Computed values

compound & space group & case & theory & remark & result & experiment \\
\hline
GeSSe & P3̄m1 & - & r²SCAN+rVV10 & - & N(E) within ~0.4 eV of E_F 0.147 states/eV per atom & - \\
GaSe & P6̄m2 & sheet, 3 layers thick & HSE06@PBE & - & computed E_g (direct) 1.970 eV & bulk GaSe (ε, P-6m2): smallest direct gap 2.13 eV (single crystal, 4.2 K, magneto-optical absorption) \\
lonsdaleite (C) & P6₃/mmc & (101̄0)-oriented surface, film thickness: 6.5 Å, termination: H & r²SCAN+D4 & doubtful: it includes the strain energy of another functional's geometry & excess energy per unit surface area vs. the bulk and free H₂ molecules -0.508 J/m^2 & - \\
Mg3CdMnZnO6 & Cm & - & PBEsol & - & average bond length from Zn to its 4 closest atoms 1.991 Å; average bond length from Mn to its 4 closest atoms 2.037 Å & - \\
fcc Ag & - & - & LAK & - & N(E) within ~0.4 eV of E_F 0.285 states/eV per atom; ħω_p (directional average) 9.264 eV; direction-averaged ρλ 8.636 10⁻¹⁶ Ω m² & plasma energy 9.1 eV (Drude, interband term separate) \\
Li2Cu2SeTe & P4mm & neutral Te vacancy, 24-atom cell, from the pure elements & r2SCAN & - & ΔE_f 2.29 eV & - \\
ordered Hf₀.₈Zr₀.₂N & R3̄m & - & LAK & - & N(E) within ~0.4 eV of E_F 0.305 states/eV per atom & - \\
WTaSSe₃ & P3m1 & Se_S⁰, 24-atom cell, μ_i = μ_i(pure element) & PET-OMAD-S (machine-learned potential) & doubtful: it includes the strain energy of another functional's geometry & ΔE_f 0.31 eV & - \\
InSc₅N₆ & P3̄m1 & V_Sc⁰ (site 1 of 3), 36-atom cell, μ_i = μ_i(pure element) & PBEsol & doubtful & ΔE_f 9.70 eV & - \\
ordered Sc₀.₇₅Ga₀.₂₅N & I4/mmm & (1 0 0)-oriented surface, 11.2 Å thick film & r2SCAN & - & computed bandgap energy 1.23 eV & - \\
PtHfSi₂ & Pmc2₁ & - & r2SCAN & - & N(E) within ~0.4 eV of E_F 0.434 states/eV per atom & - \\
CrF₂ & P2₁/c & Ag_Cr, -1.2% biaxial strain in the (100) plane, 1/12 doping & vdW-DF & - & net spin magnetic moment per cell 43 Bohr magnetons; largest on-site spin moment 3.745 Bohr magnetons & - \\